First-principles data

MgFePd6 (P4/mmm), -1% biaxial strain in the (001) plane
functional: DFT-PBEsol
out-of-plane strain normal to (001): 1.377 %

Ir3Pt2Al5 (P4/mmm), -2% biaxial strain in the (001) plane
functional: DFT (r2SCAN)
out-of-plane strain normal to (001): 2.782 %

B7NP6 (I-4m2), +1.5% biaxial strain in the (001) plane
functional: DFT (r2SCAN)
out-of-plane strain normal to (001): -0.645 %

AgCuAl2S4 (I-42m), +1% biaxial strain in the (001) plane
functional: hybrid DFT (HSE06)
out-of-plane strain normal to (001): -1.268 %

YCr2Si2 (I4/mmm), -2% biaxial strain in the (001) plane
functional: DFT-PBEsol
out-of-plane strain normal to (001): 1.334 %

Fe14CoNi (I4/mmm), -1% biaxial strain in the (001) plane
functional: DFT-PBEsol
out-of-plane strain normal to (001): 1.093 %

Nb5Te2 (I4/mmm), -1% biaxial strain in the (001) plane
functional: r2SCAN+D3(BJ)
out-of-plane strain normal to (001): 0.811 %

ZrHg2Sb (I-4m2), -1.6% biaxial strain in the (001) plane
functional: DFT (r2SCAN)
out-of-plane strain normal to (001): 1.549 %